Compound; Symmetry; System; Functional; Result
C54 titanium digermanide; Fddd; -; revTPSS; density of states within about 0.2 eV of the Fermi energy 0.359 states/eV per atom
SiIn; I-4m2; -; PBEsol; "density of states within about 0.2 eV of the Fermi energy 0.469 states/eV per atom; average electron speed at the Fermi level 10.58 10⁵ m/s"
hexagonal GaPbO2; P6_3/mmc; -; PBE; density of states within about 0.2 eV of the Fermi energy 0.456 states/eV per atom
Zr2CP; P4/mmm; -; LDA; "density of states within about 0.2 eV of the Fermi energy 0.326 states/eV per atom; average electron speed at the Fermi level 7.001 10⁵ m/s; Voigt–Reuss–Hill shear modulus 126.3 GPa; VRH Young's modulus 309.7 GPa; elastic stiffness c11 347.4 GPa; elastic stiffness c12 152.9 GPa"
trigonal Fe2CoNi; P3m1; -; PBEsol; "density of states within about 0.2 eV of the Fermi energy 1.760 states/eV per atom; average electron speed at the Fermi level 2.126 10⁵ m/s"
BiAlPAs; R3m; -; PBE; density of states within about 0.2 eV of the Fermi energy 0.281 states/eV per atom
tetragonal PbCdSSe; P4/mmm; -; r2SCAN; density of states within about 0.2 eV of the Fermi energy 0.116 states/eV per atom
orthorhombic HfZr2Nb2C2N3; Imm2; +0.8% uniaxial strain along [100]; PBEsol; "density of states within about 0.2 eV of the Fermi energy 0.317 states/eV per atom; strain energy 0.911 meV atom⁻¹; tension-positive uniaxial stress 3.383 GPa"
monoclinic Ni4SiGe3; Pm; +1.2% shear strain between [001] and [100]; PBE; density of states within about 0.2 eV of the Fermi energy 0.284 states/eV per atom
tetragonal NbMoO5; I4mm; -; optB88-vdW; density of states within about 0.2 eV of the Fermi energy 0.290 states/eV per atom
orthorhombic ZrMoGeSi3; Amm2; -; r2SCAN; density of states within about 0.2 eV of the Fermi energy 0.367 states/eV per atom
tetragonal Hf2Ti2VN5; I4/mmm; +1% biaxial strain in the (001) plane; PBE; density of states within about 0.2 eV of the Fermi energy 0.497 states/eV per atom
tetragonal LaNi2Ge2; I4/mmm; -; r²SCAN+rVV10; density of states within about 0.2 eV of the Fermi energy 0.761 states/eV per atom
Nb2AsP; Imm2; -2.25% biaxial strain in the (001) plane; PBE; density of states within about 0.2 eV of the Fermi energy 0.195 states/eV per atom
rhombohedral ZrWSiN; R3m; at 15 GPa; r²SCAN+SOC; "density of states within about 0.2 eV of the Fermi energy 0.529 states/eV per atom; average electron speed at the Fermi level 3.955 10⁵ m/s"
trigonal NbMoN2; P-3m1; +2% biaxial strain in the (11-20) plane; PBE; "density of states within about 0.2 eV of the Fermi energy 0.439 states/eV per atom; strain energy 17.02 meV atom⁻¹; average in-plane stress (tensile positive) 12.29 GPa"